First-principles data

When Cs2MgGeS4 (I-42m) is calculated with PBEsol+D3, the volume is 27.2 Å³ per atom.
We ran DFT (PBEsol) on CdHg$_{2}$Zn$_{3}$Se$_{6}$ (Pmm2, #25) and found that its volume is 25.4 Å³ per atom.
When CSe$_{2}$ (Pa-3, #205) (P = 1 GPa) is calculated with r2SCAN+D3(BJ), the volume is 27.1 Å³ per atom.
We ran SevenNet-l3i5 (machine-learned potential) on Au$_{4}$SnSb (P4mm, #99) (remark: doubtful: it relaxed to a cell whose proportions differ from the given one's by over 8%) and found that its volume is 21.3 Å³ per atom.
We ran DFT (r2SCAN) on PtPd$_{2}$Cu$_{9}$ (P4/mmm, #123) (-2% axial strain in the [100] direction) and found that its volume is 12.4 Å³ per atom.
We ran hybrid DFT (HSE06) on Cs$_{4}$SnPb$_{3}$Br$_{12}$ (I4/m, #87) and found that its volume is 40.9 Å³ per atom.
When LuAg5 (C2/m) is calculated with SevenNet-0 (machine-learned potential), the volume is 19.3 Å³ per atom.
We ran rev-vdW-DF2 on In$_{3}$PAsSb (P3m1, #156) and found that its volume is 30.7 Å³ per atom.
We ran DFT (PBEsol) on VCu$_{3}$ (P4/mmm, #123) and found that its volume is 11.7 Å³ per atom.
When Ni$_{4}$Cu$_{3}$Zn (I4/mmm, #139) (biaxially strained by -0.8% in the (100) plane) is calculated with DFT (r2SCAN), the volume is 11.0 Å³ per atom.
We ran DFT (PBEsol) on SrMg$_{2}$Ti$_{2}$O$_{7}$ (Cm, #8) (remark: doubtful: it relaxed to a cell whose proportions differ from the given one's by over 8%) and found that its volume is 11.1 Å³ per atom.
We ran DFT (PBEsol) on AlBAs$_{2}$ (R3m, #160) and found that its volume is 18.1 Å³ per atom.
When ScGaSi$_{2}$ (P-3m1, #164) is calculated with hybrid DFT (HSE06), the volume is 17.7 Å³ per atom.
When tetragonal CHN (I4mm) (at 4 GPa) is calculated with optB86b-vdW, the volume is 9.8 Å³ per atom.
When CH$_{3}$F$_{2}$NOS (P-1, #2) (P = 1 GPa) is calculated with r2SCAN+D3(BJ), the volume is 10.3 Å³ per atom.
We ran DFT (PBEsol) on GeSc$_{2}$S$_{2}$Te$_{2}$ (Imm2, #44) (+1.5% axial strain in the [010] direction) and found that its volume is 24.3 Å³ per atom.